DFT results

Compound, Case, Method, Remark, Barrier to migrate 10 Å from its lowest site [eV]
Na interstitial in a-Si₃N₄, "q = +1 e, averaged over the simulation cells", DD-PBE0 on r2SCAN geometries, not checked against measurements; a learned potential made the glass; the guest binds to a flaw of the glass in some cells; a lower path may be missing, 3.27
La interstitial in a-ZrO₂, "q = +3 e, averaged over the simulation cells", r2SCAN+rVV10 on r2SCAN geometries, not checked against measurements; a learned potential made the glass; a lower path may be missing; a saddle is unconfirmed, 6.75
an extra Al atom in amorphous Zn2SiO4, "charge +1, mean over cells", r²SCAN, not checked against measurements; a learned potential made the glass; charge or spin leaves the guest in some cells, 3.76
Zn interstitial in a-AlN, "q = 0 e, averaged over the simulation cells", r²SCAN, not checked against measurements; a learned potential made the glass; a lower path may be missing; charge or spin leaves the guest in some cells, 3.05
isolated Zn atom dissolved in bond-switching-generated amorphous SiO₂ of standard density, "q = 0 e, averaged over the simulation cells", HSE06 on r2SCAN geometries, not checked against measurements; the glass is a bond-switching model, 1.17
an extra La atom in amorphous LaAlO3, "charge +3, mean over cells", r²SCAN, not checked against measurements; a learned potential made the glass, 4.09
"interstitial metal impurity, K, in hydrogenated amorphous Si with 10 at.% H", "q = +1 e, averaged over the simulation cells", r²SCAN, not checked against measurements; a learned potential made the glass; charge or spin leaves the guest in some cells; a saddle is unconfirmed; a lower path may be missing, 3.55
Na interstitial in a-TiSi₂O₆, "q = +1 e, averaged over the simulation cells", HSE06 on r2SCAN geometries, not checked against measurements; a learned potential made the glass, 0.66
Cu interstitial in a-As₂Se₃, "q = 0 e, averaged over the simulation cells", PBEsol on r2SCAN geometries, not checked against measurements; a learned potential made the glass; charge or spin leaves the guest in some cells; the guest binds to a flaw of the glass in some cells, 0.73
Ru interstitial in a-HfO₂, "q = 0 e, averaged over the simulation cells", HSE06 on r2SCAN geometries, not checked against measurements; a learned potential made the glass; a lower path may be missing, 3.21
Na interstitial in a-WO₃, "q = +1 e, averaged over the simulation cells", r2SCAN+rVV10 on r2SCAN geometries, not checked against measurements; a learned potential made the glass, 0.73
additional Co atom in carbon-doped oxide (SiCOH) with one methyl per Si atom, "q = 0 e, averaged over the simulation cells", HSE06 on r2SCAN geometries, not checked against measurements; the glass is a bond-switching model; charge or spin leaves the guest in some cells; an electronic state is unsure; a lower path may be missing; a saddle is unconfirmed, 2.17